Calculated properties

[HSE06 (partly with r2SCAN force constants) + T-matrix and Boltzmann transport] C (Fd-3m), Cu on C's site, charge -1, 2 unpaired electrons, no free-carrier scattering, 1e20 defects/cm³, 300 K, relaxation-time approximation (remark: the same calculation in r2SCAN missed its lab check on dopants that give free carriers; leaves out scattering by the defect's spin or reorientation; rough, as its spin state depends on the k-points): ν at 50% cumulative κ_L = 6.7 THz, phonon mean free path ℓ at which the normalised accumulated κ is 50% = 170 nm
[r2SCAN + T-matrix and Boltzmann transport] wurtzite AlN, Ag_{Al} center, q = -2, defect density 1×10²⁰ cm⁻³, RTA at 300 K, without phonon-carrier scattering (remark: this method missed its lab check on dopants that give free carriers; the defect's scattering is probably a little low): ν at 50% cumulative κ_L = 5.6 THz, phonon mean free path ℓ at which the normalised accumulated κ is 50% = 86 nm
[PBEsol (partly with r2SCAN force constants) + T-matrix and Boltzmann transport] 3C-SiC (F-43m), Y on C's site, charge +3, Y relaxed off the site, no free-carrier scattering, 1e20 defects/cm³, 300 K, relaxation-time approximation (remark: the same calculation in r2SCAN missed its lab check on dopants that give free carriers; the defect's scattering is probably a little low; may not be converged in the phonon mesh; from a small supercell, whose images affect the defect strongly): ν at 50% cumulative κ_L = 1.8 THz, phonon mean free path ℓ at which the normalised accumulated κ is 50% = 2200 nm
[HSE06 (partly with r2SCAN force constants) + T-matrix and Boltzmann transport] beta-Ga2O3, oxygen monovacancy (V_O), 1×10²⁰ cm⁻³ defects in charge state +2 on the threefold O site adjoining two tetrahedrally coordinated Ga, 300 K, BTE-RTA excluding scattering by free carriers (remark: the same calculation in r2SCAN missed its lab check on dopants that give free carriers; the defect's scattering is probably a little low; a lower structure may have been missed; this charge state may not be the stable one): ν at 50% cumulative κ_L = 2.0 THz, phonon mean free path ℓ at which the normalised accumulated κ is 50% = 66 nm
[PBEsol (partly with r2SCAN force constants) + T-matrix and Boltzmann transport] alpha-Al2O3, P_{O} center, 1E20 defects/cm3 of charge +5, P shifted off its lattice site (interstitial-like, adjacent vacancy), no phonon scattering by carriers, single-mode RTA, 300 K (remark: the same calculation in r2SCAN missed its lab check on dopants that give free carriers; the defect's scattering is probably a little low): ν at 50% cumulative κ_L = 3.6 THz, phonon mean free path ℓ at which the normalised accumulated κ is 50% = 44 nm
[PBEsol (partly with r2SCAN force constants) + T-matrix and Boltzmann transport] zinc-blende GaAs (F-43m), Mo on Ga's site, charge -1, no free-carrier scattering, 1e20 defects/cm³, 300 K, relaxation-time approximation (remark: the same calculation in r2SCAN missed its lab check on dopants that give free carriers; the defect's scattering is probably a little low; the change in the bonds probably reaches beyond the atoms calculated; from a small supercell, whose images affect the defect strongly; sensitive to a small gap between the defect's levels): ν at 50% cumulative κ_L = 1.4 THz, phonon mean free path ℓ at which the normalised accumulated κ is 50% = 240 nm
[PBEsol (partly with r2SCAN force constants) + T-matrix and Boltzmann transport] ZnInGaO4 (R3m, #160), H_{i} center, ordered cell, defect charge +1, defect density 1e20 cm⁻³, relaxation time approximation at 300 K, scattering by free carriers not included (remark: the same calculation in r2SCAN missed its lab check on dopants that give free carriers; the defect's scattering is probably a little low; the real, disordered material conducts heat much less well; rough, as an atom is too loosely held to be harmonic): ν at 50% cumulative κ_L = 1.3 THz, phonon mean free path ℓ at which the normalised accumulated κ is 50% = 220 nm
[PBEsol (partly with r2SCAN force constants) + T-matrix and Boltzmann transport] hexagonal GaN, K_{Ga} center, q = -2, defect density 1×10²⁰ cm⁻³, RTA at 300 K, without phonon-carrier scattering (remark: the same calculation in r2SCAN missed its lab check on dopants that give free carriers; the defect's scattering is probably a little low): ν at 50% cumulative κ_L = 2.0 THz, phonon mean free path ℓ at which the normalised accumulated κ is 50% = 530 nm